GGA-PBEsol predicts that URhSi5 [P4/mmm] has a density of states within about 0.2 eV of the Fermi level of 0.843 states/eV per atom. HSE gives La₄Ag₃Li [Pmm2, #25] (remark: doubtful: it includes the strain energy of another functional's geometry) an energy of formation of -0.17 eV per atom. GGA-PBEsol gives SrRhBr₆ [R3̄m, #166] an elastic constant C44 of 11.44 GPa and a largest spin moment on one atom of 0.466 μB. GGA-PBEsol predicts that KLaSn₂O₆ [P4/mmm, #123] (+1.2% strain applied along the [100] axis) (remark: doubtful) has a hole mass (harmonic mean over directions) of 1.963 m_e.